Simulation summary

(101) surface of α-cristobalite SiO₂ with 4.9 Q³ silanols/nm², band of the antisymmetric C-H stretch of CH3 bonded to C (2 modes per cell) at the reacting site after the step O-H* + Ru(EtCp)(dmpd) → O-Ru(EtCp)* + Hdmpd (dmpd = 2,4-dimethylpentadienyl), 1.6 nm² cell; GGA-PBEsol (remark: not checked against measurements; the product may have lower forms; rough, from few k-points); in-plane IR intensity per cell (x + y) 28 km/mol
a-SiN:H with 20 at.% H (Si₄₄N₆₂H₂₆ model), reaction Si-N + HF → Si-F + H-N of one molecule with one Si-N bond, at one 1.79 Å bond picked for a low transition state, with the attacked Si bonded to 1 H and 3 N, and the leaving N to 1 H and 2 Si at angles of 109° and 136° to the bond; r2SCAN+rVV10 (remark: the glass is a bond-switching model; the molecule falls apart with no barrier); zero-point energy correction to the reaction energy (relative to the free gas and the empty glass) 0.15 eV
rutile-type TiO₂–ZrO₂ superlattice with (001) interfaces, 1 and 3 cation planes in turn, stress-free, space group Cmmm; r2SCAN+rVV10 (remark: not checked against measurements); computed E_g 3.02 eV
NH₂/H-terminated GaN(101̄0), with one NH₂ per surface Ga and one H per surface N, reaction N-GaMe2* + H → N-GaMe(CH2)* + H2 (hydrogen abstraction by a radical; following N-H* + GaMe3 → N-GaMe2* + CH4; the grafted Ga is bonded to one N and one NH2 of the surface), 0.99 nm² cell; r2SCAN+rVV10 (remark: not checked against measurements); barrier height referenced to the adsorbed state 0.27 eV; transition-state energy relative to the separated reactants 0.08 eV; activation energy of the reverse reaction starting from the adsorbed products 0.39 eV; ΔE‡_overall, largest rise from any state to a subsequent one, desorption step included 0.27 eV
titanium nitride (TiN) (Fm3̄m, no. 225), Cu solute, rich limits set by the pure elements or spontaneous vacancies, ignoring other compounds; optB86b-vdW on r2SCAN geometries (remark: the same calculation in r2SCAN missed its lab check); Q (V_Ti mechanism, equilibrium, Ti-rich, from the most stable site) 6.04 eV; activation energy for N-vacancy-mediated diffusion at equilibrium under Ti-rich conditions, referenced to the most stable site 2.84 eV; activation energy for Ti-vacancy-mediated diffusion at equilibrium under N-rich conditions, referenced to the most stable site 2.96 eV; Q (V_N mechanism, equilibrium, N-rich, from the most stable site) 9.82 eV
one Pb atom on free-standing pristine monolayer 1T-SnS2, where it lands; r2SCAN+rVV10; atoms-in-molecules (AIM) charge on Pb 0.99 e; nearest-neighbour Pb–S distance 2.69 Å
initially bare Si0.5Ge0.5(100), with buckled dimers (p(2×2)), after adsorbing 1.6 Br per nm², 1.23 nm² cell; r2SCAN+rVV10 (remark: one random arrangement of the alloy); mean Bader charge per added bromine atom bonded to 1 Si -0.70 e; mean Br-Si bond distance for added Br coordinated to 1 Si 2.253 Å
Ga-La co-doped wurtzite AlN with 16.7% Ga and 16.7% La on the cation sites, stress-free, one quasi-random Al32Ga8La8N48 cell, single domain; r²SCAN (remark: the same calculation in r2SCAN+rVV10 missed its lab check); piezoelectric strain coefficient d33 5.3 pm/V; piezoelectric strain coefficient d31 -2.6 pm/V; piezoelectric strain coefficient d15 -6.4 pm/V; d33,f (clamped film, along c) 3.64 pm/V
amorphous In-Ga-Zn oxide (In:Ga:Zn = 1:1:4), O atom (bonded to 4 Zn; 2.66 Å from the defect) at an O vacancy holding two H (charge 0; as two H on metals; the missing O was bonded to 2 Ga and 1 Zn; nearest metals Zn at 1.9 Å, Ga at 1.9 Å, Ga at 2.1 Å, Ga at 3.0 Å and Ga at 3.1 Å); r²SCAN (remark: such values missed their lab check; a learned potential made the glass; includes a lasting rearrangement of the glass); oxygen-17 quadrupolar coupling C_Q 2.80 MHz; quadrupolar asymmetry 0.57
product adduct in the gas-phase ligand-exchange reaction of MoCl₅ with Zn(C₂H₅)₂ to give Mo(C₂H₅)Cl₄ and Zn(C₂H₅)Cl, doublet; PBE0-D3(BJ)//ωB97X-D3(BJ) (remark: not checked against measurements); enthalpy minus the summed enthalpies of the isolated reactants, all at 298 K -172.8 kJ/mol
gas-phase protolysis Cu(iPr-amd) + HCOOH → Cu(HCOO) + HiPr-amd, HiPr-amd: N,N'-diisopropylacetamidine, iPr-amd: N,N'-diisopropylacetamidinate; PW6B95-D3(BJ)//ωB97X-D3(BJ) (remark: the same calculation in ωB97M-V missed its lab check on transition metals' reaction enthalpies); ΔH of reaction at 298 K -27.5 kJ/mol
bare amorphous HfO₂ surface, reaction Hf(CF3COO)* + CF3COOH(g) → Hf(CF3COO)2* + H* (on O) at a top Hf atom (originally bonded to 5 O), 1.19 nm² cell; HSE06-D3(BJ)//r2SCAN+rVV10 (remark: not checked against measurements; a state may be metastable; one patch of a glass that a learned potential made); reaction energy for uptake of the ligand -2.11 eV
aluminum arsenide (AlAs) (F4̄3m, no. 216), Al-site Mn at the (111) ISF, charge -1; r²SCAN (remark: not checked against measurements); dopant segregation energy at the site closest to the fault plane, taken from the side of the polar fault with the lower dopant energy, negative values meaning segregation is favored 0.010 eV; minimum segregation energy over sites near the planar fault, for the side of the polar fault on which the defect has the lower energy, negative if bound to the fault -0.012 eV
dissociative (e,2e) reaction of gas-phase ZrCl₃(NCO) leading to neutral ZrCl₂(NCO) and the Cl⁺ ion; r2SCAN-D4//ωB97X-D3(BJ) (remark: not checked against measurements); 0 K thermochemical threshold energy 18.02 eV
clean Si0.25Ge0.75(001)-2×1, band of the Si-H stretch of SiH3 bonded to Si (one mode per cell) at the reacting site after the step SiH4(g) → SiH3* + H* (at the two atoms of one dimer (bare Si and bare Si)), 2.5 nm² cell; GGA-PBEsol (remark: not checked against measurements; the product may have lower forms; rough, from few k-points); in-plane IR intensity per cell (x + y) 67 km/mol
hexagonal close-packed Ru, Co(Ru) defect; r²SCAN (remark: the same calculation in PBEsol missed its lab check); lowest eigenvalue of the elastic dipole tensor (positive for lattice expansion) -5.1 eV; middle principal value of the elastic dipole tensor P_ij (positive = expands the crystal) -4.9 eV; largest principal value of the elastic dipole tensor (positive for lattice expansion) -4.9 eV